[DFT-PBE] Ba2SnTiO6 (space group P4/mmm) (remark: without LO-TO splitting): top zone-centre optical mode = 683 cm⁻¹
[DFT-PBEsol] Be2Ge (space group Fm-3m), +2.25% biaxial strain in the (110) plane (remark: without LO-TO splitting): top zone-centre optical mode = 377 cm⁻¹
[PET-OMat-S (machine-learned potential)] FePt2Pd (space group P4/mmm) (remark: not the ground state; without LO-TO splitting): top zone-centre optical mode = 204 cm⁻¹
[PET-OMat-S (machine-learned potential)] Cu2SSe (space group P3m1) (remark: without LO-TO splitting): top zone-centre optical mode = 336 cm⁻¹
[MACE-MPA-0 (machine-learned potential)] Sr2NbSnO6 (space group P4/mmm) (remark: without LO-TO splitting): top zone-centre optical mode = 607 cm⁻¹
[PET-OMat-S (machine-learned potential)] Co3Ag3Sn2 (space group Pmm2) (remark: without LO-TO splitting): top zone-centre optical mode = 190 cm⁻¹
[PET-OMAD-S (machine-learned potential)] tetragonal hafnia, -2% uniaxial strain along [001] (remark: without LO-TO splitting): top zone-centre optical mode = 668 cm⁻¹; vs experiment: unstrained HfO2 (monoclinic, P21/c): highest zone-centre phonon = 774 cm⁻¹ (highest Raman-active mode, Raman spectroscopy)
[DFT (LDA)] CdTiPAs (space group R3m) (remark: without LO-TO splitting): top zone-centre optical mode = 434 cm⁻¹